Calculated properties

WC gives Ba2CaHf3O9 (Amm2) (remark: doubtful: it includes the strain energy of another functional's geometry) an enthalpy of formation of -3.4 eV atom⁻¹.